pre-reaction complex of the gas-phase protolysis WBr5 + (CH3)3CNH2 → W((CH3)3CNH)Br4 + HBr, spin-1/2 state by ωB97X-D3(BJ) -> tungsten–bromine distance for the bond that the reaction cleaves 2.43 angstrom, W-Br Mayer bond order (bond broken by the reaction) 1.13, hydrogen–nitrogen distance for the bond that the reaction cleaves 1.02 angstrom, H-N Mayer bond order (bond broken by the reaction) 0.95, distance between the W and N atoms that become bonded in the reaction 2.30 angstrom, Mayer bond order (MBO) of the W–N bond created during the reaction 0.42